Q: What does DFT (r2SCAN) give for a Sb-on-S substitution (site 5 of 8) in Zn3Cd4MgS8 [P3m1] (on 1 of 24 sublattice sites)?
A: The length of lattice vector a is 4.004 angstrom, the cell length c is 26.68 angstrom, the average distance from the impurity site to the 4 nearest atoms is 2.679 angstrom and the relative change in volume per atom is 1.448 %.

Task: estimate the DFT (r2SCAN) result for a Bi-on-Mn substitution in MnCs2Cl4 [C2/m] (on 1 of 4 sublattice sites).
Answer: length of lattice vector a 7.289 angstrom, unit-cell parameter b 7.697 angstrom, cell length c 9.208 angstrom, average distance from the impurity site to the 6 nearest atoms 2.840 angstrom and relative change in volume per atom 6.472 %

Q: What does DFT (r2SCAN) give for BiNi2Sc5 [I4/mcm]?
A: The length of lattice vector a is 6.970 angstrom and the cell length c is 13.52 angstrom.

Q: What does hybrid DFT (HSE06) give for AgBC4N4 [P-43m]?
A: The length of lattice vector a is 5.783 angstrom, the density ρ is 1.913 g/cm3, the mean NN distance is 1.306 angstrom and the Ag–neighbour distance averaged over the 4 closest atoms is 2.274 angstrom.
In the lab, it shows a = 5.732 Å (cubic) and a density of 1.964 g/cm³ (cubic, X-ray density).

Task: estimate the DFT (r2SCAN) result for V4NbTi [F-43m].
Answer: length of lattice vector a 7.094 angstrom

Q: What does DFT (r2SCAN) give for a Cr-on-Pd substitution in PbPdF6 [R-3m] (on 1 of 4 sublattice sites)?
A: The length of lattice vector a is 7.258 angstrom, the cell length c is 6.963 angstrom, the average distance from the impurity site to the 6 nearest atoms is 1.827 angstrom and the relative change in volume per atom is -1.080 %.

Task: estimate the DFT (r2SCAN) result for a Ni-on-Zr substitution in Zr3O [P6322] (on 1 of 18 sublattice sites).
Answer: length of lattice vector a 5.653 angstrom, cell length c 5.159 angstrom, average distance from the impurity site to the 2 nearest atoms 2.582 angstrom and relative change in volume per atom -0.908 %

Q: What does DFT (r2SCAN) give for Tl substituting for Al in MnAl12 [Im-3] (4.17% Tl)?
A: The length of lattice vector a is 7.482 angstrom, the average distance from the impurity site to the 11 nearest atoms is 2.879 angstrom and the relative change in volume per atom is 2.814 %.

Task: estimate the rVV10 result for an Au-on-Si substitution in 1T-SiTe2 (5.56% Au-doped).
Answer: length of lattice vector a 3.848 angstrom, cell length c 6.704 angstrom, average distance from the impurity site to the 6 nearest atoms 2.826 angstrom and relative change in volume per atom 0.012 %

Q: What does DFT (r2SCAN) give for Na substituting for Sr in Sr2CrTaO6 [I4/m] (1 in 8) (remark: not the ground state)?
A: The length of lattice vector a is 5.543 angstrom, the cell length c is 7.867 angstrom, the average distance from the impurity site to the 12 nearest atoms is 2.805 angstrom and the relative change in volume per atom is -1.333 %.

Task: estimate the DFT (r2SCAN) result for IrHfSr2O6 [C2/m].
Answer: length of lattice vector a 9.819 angstrom, unit-cell parameter b 5.661 angstrom and cell length c 5.720 angstrom

Task: estimate the DFT (r2SCAN) result for an In-on-Sn substitution in SnCoTi4 [P4/mcc] (on 1 of 4 sublattice sites).
Answer: length of lattice vector a 6.216 angstrom, cell length c 5.303 angstrom, average distance from the impurity site to the 10 nearest atoms 2.842 angstrom and relative change in volume per atom 0.078 %

Task: estimate the DFT (r2SCAN) result for a Mg-on-Bi substitution in Bi2O2Te [I4/mmm] (on 1 of 10 sublattice sites).
Answer: length of lattice vector a 3.948 angstrom, cell length c 13.01 angstrom, average distance from the impurity site to the 4 nearest atoms 2.053 angstrom and relative change in volume per atom -0.332 %

Task: estimate the DFT (r2SCAN) result for a Ca-on-Lu substitution in LuF3 [Pm-3m] (on 1 of 8 sublattice sites).
Answer: length of lattice vector a 4.256 angstrom, average distance from the impurity site to the 6 nearest atoms 2.224 angstrom and relative change in volume per atom -0.659 %

Task: estimate the DFT-PBEsol result for Ni substituting for Co (site 7 of 7) in Co7Cu3 [P3m1] (3.57% Ni).
Answer: length of lattice vector a 2.467 angstrom, cell length c 20.23 angstrom, average distance from the impurity site to the 12 nearest atoms 2.447 angstrom and relative change in volume per atom 0.067 %

Task: estimate the DFT (r2SCAN) result for Y substituting for Sr in SrMgPt2Zn [I-4m2] (1 in 5).
Answer: length of lattice vector a 4.123 angstrom, cell length c 11.84 angstrom, average distance from the impurity site to the 16 nearest atoms 3.380 angstrom and relative change in volume per atom -1.650 %

Task: estimate the DFT (r2SCAN) result for In3Ag [Pm-3m].
Answer: length of lattice vector a 6.723 angstrom

Q: What does DFT (r2SCAN) give for BiIn2NiPd [P3m1]?
A: The length of lattice vector a is 4.482 angstrom, the cell length c is 5.921 angstrom, the density ρ is 9.734 g/cm3, the mean NN distance is 2.767 angstrom and the minimum interatomic distance is 2.747 angstrom.

Q: What does DFT (r2SCAN) give for a Ge-on-Sn substitution in Sn2GaAg [P4/mmm] (12.5% Ge-doped)?
A: The length of lattice vector a is 3.285 angstrom, the cell length c is 8.082 angstrom, the average distance from the impurity site to the 12 nearest atoms is 3.017 angstrom and the relative change in volume per atom is -2.583 %.

Task: estimate the DFT (r2SCAN) result for HfZr2TiN4 [I-4m2].
Answer: length of lattice vector a 4.502 angstrom and cell length c 8.979 angstrom

Task: estimate the DFT (r2SCAN) result for Cd substituting for Zn in MgAuZn2 [I4/mmm] (1 in 16).
Answer: length of lattice vector a 4.062 angstrom, cell length c 7.704 angstrom, average distance from the impurity site to the 12 nearest atoms 2.875 angstrom and relative change in volume per atom 1.455 %

Q: What does DFT (r2SCAN) give for a Zr-on-Y substitution (site 2 of 2) in Y4ZnC2Bi [P-6m2] (on 1 of 16 sublattice sites)?
A: The length of lattice vector a is 3.636 angstrom, the cell length c is 15.18 angstrom, the average distance from the impurity site to the 3 nearest atoms is 2.273 angstrom and the relative change in volume per atom is -0.928 %.

Q: What does DFT (r2SCAN) give for a Sb-on-Se substitution (site 2 of 3) in Sn4SrSe5 [C2/m] (on 1 of 15 sublattice sites) (remark: doubtful: the cells may differ in a second way, such as a distortion that only some of them made, so their differences needn't come from the stated change)?
A: The length of lattice vector a is 7.482 angstrom, the unit-cell parameter b is 21.85 angstrom, the cell length c is 4.354 angstrom and the relative change in volume per atom is 2.288 %.

Q: What does DFT (r2SCAN) give for Zr2In [P63/mmc]?
A: The length of lattice vector a is 5.061 angstrom, the cell length c is 6.050 angstrom, the density ρ is 7.356 g/cm3, the mean NN distance is 2.956 angstrom and the minimum interatomic distance is 2.922 angstrom.

Q: What does DFT-PBEsol give for Nb substituting for V in VFe4Au [F-43m] (1 in 4) (remark: doubtful)?
A: The length of lattice vector a is 6.642 angstrom, the average distance from the impurity site to the 16 nearest atoms is 2.800 angstrom and the relative change in volume per atom is 0.979 %.

Task: estimate the DFT (r2SCAN) result for an As-on-Te substitution in Ti2Te3 [R-3] (on 1 of 18 sublattice sites).
Answer: length of lattice vector a 6.768 angstrom, cell length c 18.96 angstrom, average distance from the impurity site to the 4 nearest atoms 2.570 angstrom and relative change in volume per atom -1.044 %

Task: estimate the DFT (r2SCAN) result for Al5Ni4Rh [P4/mmm].
Answer: length of lattice vector a 2.892 angstrom, cell length c 14.42 angstrom, density ρ 6.505 g/cm3, mean NN distance 2.494 angstrom and minimum interatomic distance 2.484 angstrom

Task: estimate the DFT (r2SCAN) result for Pd12FeTi3 [P-6m2].
Answer: length of lattice vector a 5.508 angstrom and cell length c 8.941 angstrom

Task: estimate the DFT (r2SCAN) result for a S-on-N substitution (site 1 of 3) in Ti7ZrN8 [Cmmm] (on 1 of 16 sublattice sites).
Answer: length of lattice vector a 6.128 angstrom, unit-cell parameter b 8.680 angstrom, cell length c 6.126 angstrom, average distance from the impurity site to the 6 nearest atoms 2.371 angstrom and relative change in volume per atom 3.548 %

Q: What does DFT-PBEsol give for a Tl-on-Ga substitution (site 2 of 2) in AlGa3Co8Mn4 [R-3m] (on 1 of 9 sublattice sites)?
A: The length of lattice vector a is 4.001 angstrom, the cell length c is 39.23 angstrom, the average distance from the impurity site to the 8 nearest atoms is 2.558 angstrom and the relative change in volume per atom is 1.520 %.

Task: estimate the DFT (r2SCAN) result for substitutional Li in diamond-cubic Ge [Fd-3m] (1.85% Li-doped).
Answer: length of lattice vector a 5.679 angstrom, average distance from the impurity site to the 4 nearest atoms 2.451 angstrom and relative change in volume per atom 0.193 %

Task: estimate the DFT (r2SCAN) result for a P-on-Sb substitution in SnCdAsSb [I212121] (25% P-doped).
Answer: length of lattice vector a 6.265 angstrom, unit-cell parameter b 6.305 angstrom, cell length c 12.30 angstrom, average distance from the impurity site to the 4 nearest atoms 2.580 angstrom and relative change in volume per atom -3.853 %